Task: estimate the PBEsol ΔSCF on r2SCAN+rVV10 geometries result for a C atom (in C3H7O; bonded to 3 H and C; one of 2 alike) of reacted iPrOH (split into C3H7O (on Ta) and H (on Ta)) on bare θ-TaN(0001), ending in Ta (adsorption density 1.12 nm⁻²) (remark: not checked against measurements; the surface is metastable, as it has a lower form; other products may be lower).
Answer: core-level C 1s binding-energy shift (relative to C bonded to 3 H and C in gaseous iPrOH, a mean over 2 such atoms, after adding the adsorbate-free surface's work function) -0.73 eV

Task: estimate the PBEsol ΔSCF on r2SCAN+rVV10 geometries result for a C atom (in CH3; bonded to 3 H, and to Al of the surface) of reacted GaMe3 (split into C2H6Ga (on Al and F) and CH3 (on Al)) on F-covered AlN(0001) (3 F per 4 topmost Al) (adsorption density 1.00 nm⁻²) (remark: not checked against measurements; the slab has an unscreened polarization field; other products may be lower).
Answer: ΔEB(C 1s) relative to gas-phase TMGa (C bound to 3 H and Ga) -1.05 eV

Q: What does HSE06 ΔSCF give for a C atom (bonded to 4 Si at 1.81 to 1.87 Å; 2.8 Å from the defect's centre; 1.5 Å into the 4H-SiC from the interface at the Si face (0001) of 4H-SiC) at interstitial H (charge -1; 0.7 Å into the amorphous SiO2 from the interface at the Si face (0001) of 4H-SiC) in a stack of nitrided SiO2 on the polar faces of 4H-SiC (remark: atoms' shifts narrowly missed their lab check; one small model of the interface)?
A: The ΔEB(C 1s) relative to the mean EB inside the 4H-SiC without the defect is -1.00 eV.

Task: estimate the RPBE ΔSCF on r2SCAN+rVV10 geometries result for a C atom (bonded to H and 2 C, and to 3 Mo of the surface; one of 2 alike) of intact adsorbed Mo(C6H6)2 on pristine molybdenum (110) substrate (adsorption density 0.89 nm⁻²) (remark: not checked against measurements; partly dissociated, with a bond stretched by over 18%).
Answer: core-level C 1s binding-energy shift (relative to C bonded to H, 2 C and Mo in gaseous Mo(C6H6)2, after adding the adsorbate-free surface's work function) -0.97 eV

Task: estimate the r2SCAN ΔSCF on r2SCAN+rVV10 geometries result for a C atom (in C10H14IrO4; bonded to 3 H and C; one of 4 alike) of the adsorbed product of the step O-H* + Ir(acac)3 → O-Ir(acac)2* + Hacac on (1̄11)-oriented monoclinic HfO₂ after surface hydroxylation (2.3 × 10¹⁴ terminal and 2.3 × 10¹⁴ bridging OH groups/cm²) (adsorption density 0.76 nm⁻²) (remark: not checked against measurements; the product may have lower forms).
Answer: core-level C 1s binding-energy shift (relative to C bonded to 3 H and C in gaseous Ir(acac)3) -0.19 eV, initial-state part of the C 1s shift (relative to C bonded to 3 H and C in gaseous Ir(acac)3) 0.73 eV and final-state (screening) part of the C 1s shift (relative to C bonded to 3 H and C in gaseous Ir(acac)3) -0.92 eV

Q: What does r2SCAN ΔSCF on r2SCAN+rVV10 geometries give for a C atom (in C2H5Zn; bonded to 3 H and C) of the adsorbed product of the step ZnEt2 → ZnEt* + Et* on pristine platinum (111) substrate (adsorption density 0.94 nm⁻²) (remark: not checked against measurements; the program warned about the relaxation's electronic state; the product may have lower forms)?
A: The C 1s core-level shift vs. C bonded to 3 H and C in gaseous DEZ (adsorbate-free surface work function added) is -0.92 eV, the initial-state part of the C 1s shift (relative to C bonded to 3 H and C in gaseous ZnEt2, after adding the adsorbate-free surface's work function) is 0.91 eV and the final-state (screening) part of the C 1s shift (relative to C bonded to 3 H and C in gaseous ZnEt2, after adding the adsorbate-free surface's work function) is -1.83 eV.

Q: What does RPBE ΔSCF on r2SCAN+rVV10 geometries give for a C atom (in C2H6Al; bonded to 3 H and Al, and to Ir of the surface) of the adsorbed product of the step AlHMe2 → AlMe2* + H* on pristine iridium (111) substrate (adsorption density 0.98 nm⁻²) (remark: not checked against measurements; the product may have lower forms)?
A: The core-level C 1s binding-energy shift (relative to C bonded to 3 H and Al in gaseous AlHMe2, after adding the adsorbate-free surface's work function) is -0.62 eV.

Task: estimate the PBEsol ΔSCF on r2SCAN+rVV10 geometries result for a C atom (bonded to H and 2 C, and to W of the surface; C-C 1.50 to 1.52 Å, C-surface W 2.24 Å; one of 2 alike) of intact adsorbed RuCp2 on pristine tungsten (110) substrate (adsorption density 0.88 nm⁻²) (remark: not checked against measurements; partly dissociated, with a bond stretched by over 18%).
Answer: C 1s CLS (reference: C bonded to H, 2 C and Ru in RuCp2 gas, adsorbate-free surface WF added) -1.39 eV

Task: estimate the PBEsol ΔSCF on r2SCAN+rVV10 geometries result for a C atom (in CH3O; bonded to 3 H and O) of the adsorbed product of the step OH* + MeOH → OMe* + H2O on hydroxylated w-ZnO(0001) with a bridging OH coverage of 5.6 nm⁻² (adsorption density 0.92 nm⁻²) (remark: not checked against measurements; the slab has an unscreened polarization field; the product may have lower forms).
Answer: C 1s XPS chemical shift from C bound to 3 H and one O in gaseous methanol -2.76 eV

Task: estimate the r2SCAN ΔSCF on r2SCAN+rVV10 geometries result for a C atom (in C2H7O2Si; bonded to 3 H and Si) of the adsorbed product of the step O-SiMe(OMe)2* + H2O → O-SiMe(OH)(OMe)* + MeOH (earlier: SiMe(OMe)3 binds at O-H and loses OMe as MeOH) on a-SiO₂ functionalized with OH at 4.1 groups/nm² (adsorption density 0.69 nm⁻²) (remark: not checked against measurements; one small patch, and a learned potential made the glass; the surface is metastable, as it has a lower form; the product may have lower forms).
Answer: core-level C 1s binding-energy shift (relative to C bonded to 3 H and Si in gaseous SiMe(OMe)3) 0.03 eV, initial-state part of the C 1s shift (relative to C bonded to 3 H and Si in gaseous SiMe(OMe)3) 0.50 eV and final-state (screening) part of the C 1s shift (relative to C bonded to 3 H and Si in gaseous SiMe(OMe)3) -0.47 eV

Task: estimate the HSE06 ΔSCF on r2SCAN+rVV10 geometries result for a C atom (in C5H7O2; bonded to O and 2 C; one of 2 alike) of reacted acetylacetone (enol) (split into C5H7O2 (on La) and H (on O)) on bare (0001)-oriented slab of hexagonal La₂O₃ (adsorption density 0.83 nm⁻²) (remark: not checked against measurements; other products may be lower; a little less sure, as it converged slowly).
Answer: ΔEB C 1s vs. gas-phase Hacac C bonded to O and 2 C (C–O 1.25 Å, C–C 1.43–1.50 Å) -1.09 eV

Task: estimate the r2SCAN ΔSCF on r2SCAN+rVV10 geometries result for a C atom (bonded to H and 2 C, and to Ru of the surface; one of 2 alike) of intact adsorbed Pt(MeCp)Me3 on Ru(0001), with a quarter layer of O in hcp hollows (2×2) (coverage 0.99 per nm²) (remark: not checked against measurements; partly dissociated, with a bond stretched by over 18%).
Answer: core-level C 1s binding-energy shift (relative to C bonded to H, 2 C and Pt in gaseous Pt(MeCp)Me3, a mean over 2 such atoms, after adding the adsorbate-free surface's work function) -1.52 eV, initial-state part of the C 1s shift (relative to C bonded to H, 2 C and Pt in gaseous Pt(MeCp)Me3, a mean over 2 such atoms, after adding the adsorbate-free surface's work function) 0.88 eV and final-state (screening) part of the C 1s shift (relative to C bonded to H, 2 C and Pt in gaseous Pt(MeCp)Me3, a mean over 2 such atoms, after adding the adsorbate-free surface's work function) -2.40 eV